{"compound": "ordered Ru₂Ta₁.₅Nb₀.₅C₃", "space_group": "No. 1", "method": "PET-OMat-S (machine-learned potential)", "polycrystalline transverse sound velocity [km s⁻¹]": 3.113, "Debye temperature from elastic constants [K]": 449.5}
{"compound": "enargite-type Cu₃SbS₄", "system": "P atom occupying a S lattice site (P(S)) (site 2 of 3), 1 out of 16", "method": "r2SCAN", "lattice constant a [Å]": 7.534, "cell length b [Å]": 6.538, "lattice parameter c [Å]": 6.277, "⟨d⟩ from the doped site to its 4 NNs [Å]": 2.284, "volume change per atom [%]": -0.141}